Computed values

[rSCAN] gamma-N4Si3 (Fd-3m), at 15 gigapascals (remark: doubtful: it includes the strain energy of another functional's geometry): enthalpy difference with respect to the P63/m structure = -25.59 meV per atom